Computed values

In-Ga-Zn oxide (amorphous, 3:1:1 metal atomic ratio), O atom (bonded to 2 In and 2 Zn; to 2 In and 1 Zn without the defect; 2.61 Å from the defect) at an O vacancy (charge 0; the missing O was bonded to 2 In and 2 Zn; nearest metals Zn at 1.5 Å, In at 1.9 Å, In at 2.3 Å, Zn at 2.3 Å and Zn at 3.5 Å) by HSE06 on r²SCAN geometries (remark: such values missed their lab check; a learned potential made the glass; it may ionize in a larger cell) -> quadrupole coupling C_Q of ¹⁷O 3.48 MHz
N-doped tetragonal (P42/nmc) HfO2 with N on 3.12% of anion sites and charge-compensating O vacancies on 1.56% of O sites, sharing the in-plane lattice of the polar phase's (001) film at -2% biaxial strain, in the orientation where its own energy is lowest, Hf32O61N2 computational cell by DFT (LDA) (remark: not checked against measurements; the tetragonal cell is distorted, and is tetragonal only on average) -> mean optical permittivity 5.29
gallium nitride (GaN), complex of a missing nitrogen atom and gallium-site manganese, M_tot = 5 μ_B at q = 0, M_tot = 4 μ_B at q = -1 by DD-r²SCAN (remark: such values missed their lab check) -> vertical photoionization energy (electron release from charge -1) 1.13 eV, vertical emission energy if radiative (hole capture at charge -1) 2.56 eV
adsorbate-free Rh(111) surface, ordered monolayer of the amine C6H7N (R-NH2 → RNH2*, R = phenyl), 2-molecule cell, 4.6 molecules/nm² by rev-vdW-DF2 (remark: not checked against measurements; not every molecule is bonded to the surface) -> reaction energy per molecule (from the uncoated surface and the gas, negative if favourable) -1.10 eV, reaction energy per area (from the uncoated surface and the gas, negative if favourable) -5.1 eV/nm²